Q: What does r2SCAN give for the Ti-Ag-Ga compound TiAg2Ga (space group #123)?
A: The V/N is 17 Å^3/atom.

Q: What does r2SCAN-L give for a neutral helium interstitial defect (He_i) in ruthenium cobalt lead oxide (RuCoPbO6) (space group #149) (27-site supercell)?
A: The density of electronic states g(E) within roughly 0.4 eV on either side of the Fermi level is 0.425 states/eV per atom, the spin polarisation near the Fermi level is 38.48 %, the M_tot per cell is 3.276 μB and the maximum spin magnetic moment on a single atom is 0.884 μB.

Q: What does r2SCAN give for the Mn-Co compound MnCo (space group #221)?
A: The magnetic moment per atom is 2.0 μB per atom.

Task: estimate the TM result for a neutral hydrogen vacancy (VH) (site 1 of 2) in LiH3O2 (space group #12) (48 atoms per supercell, pure elements as reference) (remark: doubtful: it includes the strain energy of another functional's geometry).
Answer: formation enthalpy 2.7 eV

Q: What does rev-vdW-DF2 give for the Pd-Sn compound Pd3Sn (space group #139) (remark: doubtful: it includes the strain energy of another functional's geometry)?
A: The ΔH_f is -0.5 eV/atom.

Task: estimate the HSE06 result for CdHg4SSe4 (space group #44) (remark: doubtful: it includes the strain energy of another functional's geometry).
Answer: ΔH_f -0.4 eV/atom

Q: What does OFR2 give for N substituting for S (site 2 of 2) in Pt3S2Se2Te2 (space group P3m1) (1 in 8) (remark: doubtful: it includes the strain energy of another functional's geometry)?
A: The energy of substitution is 3.1 eV.

Q: What does r2SCAN give for a substitutional zinc impurity at the copper site (ZnCu) (6-fold site) in Ni-Cu-In compound Ni4Cu3In3 (space group #164) (1/9 substitution)?
A: The density of electronic states g(E) within roughly 0.4 eV on either side of the Fermi level is 0.549 states/eV per atom.

Task: estimate the HSE06+D3(BJ) result for Sb substituting for Se (next to 2 Ta and 1 Zr) in Zr2TaSe6 (space group P-1) (1 in 24).
Answer: density of electronic states g(E) within roughly 0.4 eV on either side of the Fermi level 0.240 states/eV per atom

Q: What does PET-OMat-S (machine-learned potential) give for CoPt3Al4 (space group Im-3m)?
A: The V/N is 14 Å^3/atom.

Q: What does PBEsol give for the (101) face of Rh-In compound RhIn2 (space group #140) (slab thickness = 6.4 Å)?
A: The work function is 4.5 eV.

Q: What does PBEsol give for Hg4AgPd4 (space group I4/mmm)?
A: The density of electronic states g(E) within roughly 0.4 eV on either side of the Fermi level is 0.306 states/eV per atom.